According to ωB97M-V//ωB97X-D3(BJ), the gas-phase protolysis Ti(CH3)Cl3 + H2O2 → Ti(OOH)Cl3 + CH4 has an Eckart tunneling coefficient of the highest-lying transition state at 100 °C of 2.3, an Eckart tunneling coefficient of the highest-lying transition state at 200 °C of 1.6, an Eckart tunneling coefficient of the highest-lying transition state at 300 °C of 1.4 and an Eckart tunneling coefficient of the highest-lying transition state at 400 °C of 1.3.

At the ωB97M-V//ωB97X-D3(BJ) level, the gas-phase ligand exchange Sc(Me-amd)3 + BH3 → ScH(Me-amd)2 + BH2N(C(CH3)(NCH3))(CH3) (Me-amd: N,N'-dimethylacetamidinate) shows an Eckart tunneling coefficient of the highest-lying transition state at 100 °C of 1, an Eckart tunneling coefficient of the highest-lying transition state at 200 °C of 1, an Eckart tunneling coefficient of the highest-lying transition state at 300 °C of 1 and an Eckart tunneling coefficient of the highest-lying transition state at 400 °C of 1.